RbTlTe (No. 62)
functional: PET-MAD-S 1.6 (machine-learned potential)
remark: without LO-TO splitting
maximum zone-center phonon frequency (no LO-TO splitting): 117 cm⁻¹

paraelectric LiNbO3
functional: HSE06@PBE
calculated Eg (direct): 4.536 eV
measured: LiNbO3 (R3c): smallest direct gap = 3.9 eV (single crystal, 298 K, direct transition)

BaSrHf2O6 (P4/mmm), -0.5% biaxial strain in the (001) plane
functional: DFT (PBEsol)
calculated Eg (direct): 3.762 eV

Na2LiSe3 (Cmcm), on the lattice of Na2LiS3
functional: DFT (PBEsol)
average nearest-neighbor distance: 2.670 Å
mean first-shell distance ⟨R⟩ for the Se site: 2.579 Å